{"formula": "ordered In1.5Al0.5NAs", "sg": "R3m", "xc": "r²SCAN+SOC", "density of states within about 0.2 eV of the Fermi level [states/eV per atom]": 0.085}